DFT results

Formula & Case & Functional & Remark & ΔE$_B$(O 1s, initial state) with respect to the pristine-film O average [eV] & Initial-state O 1s core-level binding energy shift relative to the same atom in the defect-free structure [eV] \\
\hline
a-In-Ga-O (cation ratio In:Ga = 3:1) & O atom (bonded to 2 In and 1 Ga; 2.92 Å from the defect) at an O vacancy (charge 0; the missing O was bonded to 4 In; nearest metals In at 1.8 Å, In at 2.0 Å, In at 2.4 Å, In at 2.6 Å and In at 3.3 Å) & r²SCAN & not checked against measurements; a learned potential made the glass; it may ionize in a larger cell; with the core hole its sign may differ & 0.22 & 0.20 \\